Computed values

At the r²SCAN+rVV10//rev-vdW-DF2 level, the reaction CHC* → C2* + H* on Al-terminated RuAl(100) (remark: the same calculation in rev-vdW-DF2 missed its lab check) shows an activation energy (E_a) relative to the adsorbed reactant state of 0.68 eV. At the r²SCAN+rVV10//rev-vdW-DF2 level, the reaction Sc(CH3CH(CH2)CH3)Br2* → ScBr2* + CH3CH(CH2)CH3* on Al/Sc-terminated Al3Sc(111) (remark: the same calculation in rev-vdW-DF2 missed its lab check) shows an activation energy (E_a) relative to the adsorbed reactant state of 0.38 eV. At the rev-vdW-DF2 level, the reaction Ni(Me-amd)* → Ni* + Me-amd* on Ni(111) (Me-amd: N,N'-dimethylacetamidinate) (remark: this method missed its lab check) shows an activation energy (E_a) relative to the adsorbed reactant state of 0.41 eV. At the optB88-vdW//rev-vdW-DF2 level, the elementary step CH2OH* + * → HCHO* + H* on TaSi2(10-12) with Si termination (remark: the same calculation in rev-vdW-DF2 missed its lab check) shows an activation energy (E_a) relative to the adsorbed reactant state of 0.78 eV.